DFT results

compound & symmetry & method & remark & surface energy [J/m²] \\
\hline
BaZnPF(102) slab & No. 129 & r2SCAN & - & 0.52 \\
brownmillerite Sr$_{2}$In$_{2}$O$_{5}$(211) slab & No. 46 & r2SCAN & - & 1.21 \\
Ag$_{2}$MgSnS$_{4}$(001) slab & No. 111 & r2SCAN+rVV10 & - & 0.43 \\
La$_{3}$BiO$_{6}$(0001) slab & No. 148 & r2SCAN & may be polar & 0.80 \\